Computed values

We ran r2SCAN+rVV10 on Ce2ZrO6 in P-3m1 and found that its G is 91 GPa and its Young's modulus (Y) is 238 GPa. When Mg3Mn5O4(BO3)4 in P1 is calculated with DFT-r2SCAN, the mean atomic volume is 9.8 Å^3/atom. When YCu4In in F-43m is calculated with DFT-r2SCAN, the bulk modulus is 116 GPa. When the CaGa2O4 (1 1 0) surface in Pna21 is calculated with DFT-r2SCAN (remark: may be polar), the surface energy γ is 1.31 J/m².